DFT results

monoclinic Mg2Cd4SeSTe4 (Cm) was studied in LC-ωPBE (remark: doubtful: it includes the strain energy of another functional's geometry), where its energy of mixing from MgCd2STe2 and MgCd2SeTe2 in the P3m1 structure equals -5.504 meV/atom.